Relaxed structures from a DFT study of the aqueous cleavage of the Hf-O bond of Hf(OH)3-OHf(OH)3 (a cluster model of HfO2) by HF2⁻; no further explicit waters

They can include metastable forms and fragments. Learned potentials proposed many of the starting structures.

An intermediate (2 F, 7 H, 2 Hf and 7 O atoms, charge -1, singlet), relaxed in B3LYP-D4 in a continuum of water:
18
pbc="F F F"
O -1.603 1.632 1.993
Hf -0.801 -0.151 1.444
O -2.028 -1.76 1.223
O -0.13 -0.615 3.292
O 0.96 -0.164 0.531
Hf 2.028 -0.162 -1.132
O 2.665 1.662 -1.766
O 0.28 -0.01 -2.27
O -1.652 0.336 -0.637
F 3.825 -0.35 -0.198
F 2.436 -1.904 -2.053
H -2.026 2.205 1.338
H -2.109 -2.4 1.945
H -0.675 -0.711 4.085
H 2.055 2.209 -2.28
H 0.197 0.1 -3.226
H -0.958 0.198 -1.378
H -2.465 -0.115 -0.912

The reactants' complex (2 F, 7 H, 2 Hf and 7 O atoms, charge -1, singlet), relaxed in B3LYP-D4 in a continuum of water:
18
pbc="F F F"
O 1.838 -2.54 1.926
Hf 0.504 -2.09 0.502
O -0.468 -3.791 0.081
O 1.384 -1.349 -1.096
O -0.77 -0.748 1.185
Hf -1.434 1.029 0.623
O -0.108 2.416 1.157
O -3.241 1.343 1.434
O -1.523 1.056 -1.363
F 1.931 2.523 -0.73
F 1.057 1.037 -2.261
H 2.645 -2.039 2.111
H -0.936 -3.975 -0.745
H 1.274 -0.48 -1.547
H 0.677 2.543 0.585
H -3.709 2.19 1.413
H -0.656 1.036 -1.828
H 1.535 1.839 -1.449
